Calculated properties

r2SCAN+rVV10 predicts that a wurtzite ZnO (0001) slab model (space group P63mc, 7 cation layers, no substrate) (2×2 in-plane supercell, A = 36 Å², 2 OH⁻ added to the positive termination and an equal number of H⁺ to the negative one) (remark: not checked against measurements) has a ⟨q_Bader⟩ of cations in cation layer 1 (numbered from the surface that P points to) of 1.29 e, a ⟨q_Bader⟩ of cations in cation layer 2 (numbered from the surface that P points to) of 1.27 e, a ⟨q_Bader⟩ of cations in cation layer 3 (numbered from the surface that P points to) of 1.27 e, a ⟨q_Bader⟩ of cations in cation layer 4 (numbered from the surface that P points to) of 1.27 e, a ⟨q_Bader⟩ of cations in cation layer 5 (numbered from the surface that P points to) of 1.27 e and a ⟨q_Bader⟩ of cations in cation layer 6 (numbered from the surface that P points to) of 1.27 e.